Compound & Symmetry & Case & Theory & Result \\
\hline
monoclinic CuSbS$_{3}$ & C2/m, no. 12 & - & hybrid DFT (HSE06) & cell volume per atom 26.7 Å³ per atom \\
TiRuRhIn & F-43m & (110) surface, 6.6 Å film & HISS & electronic DOS in a window of about ±0.2 eV centered on the Fermi energy 0.430 states/eV per atom \\